Computed values

Compound & Case & Functional & Remark & Relative energy of the transition state, referenced to the neutral passivated site and a Si0.5Ge0.5 VBM hole [eV] & EFS relative to neutral passivated site + hole at Si0.5Ge0.5 VBM [eV] \\
\hline
Si dangling bond with mixed Ge/O/Si backbonding near the interface of a HfO2/SiO2 stack on Si0.5Ge0.5(001) pseudomorphic to Si & 0.4 Å into the Si0.5Ge0.5 from interface 4, the lower (001) face of Si0.5Ge0.5 against SiO2, total charge +1, reaction: Si-H → bare Si + H in a nearby bond & r2SCAN & one path at one site in one model; the same calculation in HSE06 missed its lab check & 3.07 & 2.20 \\